{"compound": "amorphous InGaZnO4 (cooled at 3 K/ps)", "system": "Zn atom (bonded to 4 O; 2.95 Å from the defect) at an O vacancy holding one H (charge +1; as H on metal; the missing O was bonded to 1 In, 1 Ga and 2 Zn; nearest metals Zn at 1.8 Å, In at 2.2 Å, Zn at 2.3 Å, Zn at 3.0 Å and Ga at 3.1 Å)", "method": "LAK on r²SCAN geometries", "remark": "such values missed their lab check; a learned potential made the glass", "quadrupole coupling C_Q of ⁶⁷Zn [MHz]": -18.6}